Simulation summary

Li2ThI6 (P-31c), (10-10) surface, slab: large | PET-MAD, on a structure that it relaxed and DFT didn't | adsorption energy of CO by a learned potential, which relaxed the structure: -0.30 eV